According to r²SCAN, cubic V6CoPt [#200] has a g(EF) of 0.87 per eV per atom. At the r²SCAN level, Ca2Pd3Ga4Sn [P-4m2] shows a g(EF) of 0.43 per eV per atom. At the r²SCAN level, epsilon-tricopper antimonide [#59] shows a g(EF) of 0.26 per eV per atom. At the r²SCAN level, cubic Hf3Co6Ga2 [#229] shows a g(EF) of 1.10 per eV per atom. According to r²SCAN, monoclinic PtAg2Zn6 [#15] has a g(EF) of 0.24 per eV per atom. According to r²SCAN, LaZrGe3 [P63/mmc] has a g(EF) of 0.25 per eV per atom. According to r²SCAN, monoclinic Ti2Nb4Al3C3 [#15] has a g(EF) of 0.34 per eV per atom. At the r²SCAN level, orthorhombic La2Pt8Si [#38] shows a g(EF) of 0.43 per eV per atom. According to r²SCAN, monoclinic La3Ge2Si2 [#12] has a g(EF) of 0.35 per eV per atom. At the r²SCAN level, La2NiIrB2N2 [P-4m2] shows a g(EF) of 0.26 per eV per atom. According to r²SCAN, FeNiRhCu [F-43m] has a g(EF) of 0.33 per eV per atom. According to r²SCAN, orthorhombic Sr2Au3Ga2 [#63] has a g(EF) of 0.37 per eV per atom. According to r²SCAN, tetragonal MgTa2Pt9 [#123] has a g(EF) of 0.082 per eV per atom. At the r²SCAN level, Y5Cr2C7 [Cmmm] shows a g(EF) of 0.29 per eV per atom. According to r²SCAN, tetragonal Hf2Pt9Ag [#123] has a g(EF) of 0.69 per eV per atom. At the r²SCAN level, Mg5Pt6Zn [Immm] shows a g(EF) of 0.28 per eV per atom.